Calculations on the gas-phase reaction ZrCp(NEt2)3 → ZrCp(NEt2)2 + NEt2 with r2SCAN-D4//PBE0-D3(BJ) (remark: not checked against measurements) yield a DH_298 (bond dissociation enthalpy) of 312.4 kJ mol⁻¹.